compound	case	theory	remark	result
PF* on tetragonal MoSi<sub>2</sub>(110) (Mo/Si termination)	-	rev-vdW-DF2	this method missed its lab check	formation energy relative to HF(g), PH<sub>3</sub>(g) and H<sub>2</sub>(g) -1.44 eV
O vacancy near the interface of a ZrO<sub>2</sub> and SiO<sub>2</sub> bilayer on Si(001), ZrO<sub>2</sub> outermost	1.7 Å into the amorphous SiO2 from interface 3, the second interface of SiO2 with ZrO2, at a site bonded to 2 Si, Fermi level at the VBM of Si, against O2 molecules	HSE06 hybrid DFT	one site in one model; not checked against measurements	formation energy (q = +1) 6.67 eV; formation energy (q = 0) 5.78 eV
interstitial O in amorphous InGaZnO4	at a site where it rests at charge 0 as a peroxide ion, with O bonded to Ga at 1.98 Å, Zn at 2.23 Å, In at 2.25 Å, and O bonded to Ga at 1.97 Å, Zn at 2.43 Å, Fermi level at the conduction band minimum, against ½O2	HSE06 (relaxed in HSE06)	a learned potential made the glass; not checked against measurements, and a related check on crystals missed; one site in one model	defect formation energy, q = -1 -0.13 eV
oxygen vacancy near the GeO<sub>2</sub>/Ge(001) interface	0.9 Å from interface 2 on the amorphous GeO<sub>2</sub> side, bonded to 2 Ge atoms, E<sub>F</sub> at the valence-band top of Ge, relative to molecular O<sub>2</sub>	r2SCAN meta-GGA	one site in one model; not checked against measurements	formation energy (q = +1) 5.09 eV; formation energy (q = 0) 3.19 eV; formation energy (q = -1) 4.73 eV; formation energy (q = -2) 5.14 eV
SiCl adsorbate on Si-terminated Mo<sub>3</sub>Si(110) bearing 14.8 F atoms nm⁻²	lateral cell area: 1.35 nm²	RPBE//rev-vdW-DF2	the same calculation in rev-vdW-DF2 missed its lab check on clean surfaces; the surface itself rearranges; the layer rearranges into a higher form than its reference, and a lower one may exist; the layer has a lower arrangement that the search missed; may include a further rebuilding of the surface	formation energy relative to SiH<sub>4</sub>(g), HCl(g) and H<sub>2</sub>(g) -0.02 eV
Si vacancy close to the SiO<sub>2</sub>/strained Si<sub>0.5</sub>Ge<sub>0.5</sub>(001) interface (in-plane lattice constant of Si)	depth 4.9 Å in Si<sub>0.5</sub>Ge<sub>0.5</sub> from interface 1, site bonded to 2 Ge and 2 Si, E<sub>F</sub> at VBM of Si<sub>0.5</sub>Ge<sub>0.5</sub>, relative to Si	HISS	one site in one model; not checked against measurements	formation energy (q = +1) 4.04 eV
OC(O)CHCO adsorbate on Rh(100)	-	optB88-vdW//rev-vdW-DF2	the same calculation in rev-vdW-DF2 missed its lab check	formation energy relative to H<sub>2</sub>O(g), CH<sub>4</sub>(g) and H<sub>2</sub>(g) 3.41 eV
CH<sub>3</sub>O adsorbed on Ru(0001) with a precoverage of 5.9 C<sub>2</sub>H<sub>5</sub> nm⁻²	lateral cell area: 1.02 nm²	optB88-vdW//rev-vdW-DF2	the same calculation in rev-vdW-DF2 missed its lab check on clean surfaces	formation energy relative to CH<sub>4</sub>(g), H<sub>2</sub>O(g) and H<sub>2</sub>(g) 0.93 eV; adsorption energy relative to that on the clean surface (positive = destabilized) 0.65 eV